Simulation summary

HSE06 run on NaMgH3 (Pnma) finished: calculated band gap = 4.58 eV